Calculated properties

[rev-vdW-DF2//r2SCAN+rVV10] α-cristobalite SiO2(101) surface with 4.9 single silanols/nm², etch step (*O)2SiF2 + H2S(g) → (*O)SiF2(SH) + *OH (H2S breaking the Si-O back bond; once the site has reacted with 1 HF), 1.63 nm² cell (remark: not checked against measurements): adsorption energy ΔE_ads of the unreacted species (more negative = more strongly bound) = -0.49 eV, reaction energy from separated reactants to product = 0.41 eV, reaction energy E_rxn of product formation at the best site located, referenced to infinitely separated reactants = 0.25 eV
[HSE06-D3(BJ)//r2SCAN+rVV10] dimer-reconstructed Si(100)-(2×1) surface with each dimer atom capped by one H, etch step (*Ge)(*Si)(*SiH)SiH + HCl(g) → (*Si)(*SiH)SiHCl + *GeH (HCl breaking the Si-Ge back bond; Ge in place of one of the site's Si neighbours), 1.18 nm² cell (remark: not checked against measurements): adsorption energy E_ads prior to reaction, with negative values for exothermic adsorption = -0.23 eV, reaction energy from the separated reactants to the product = -0.06 eV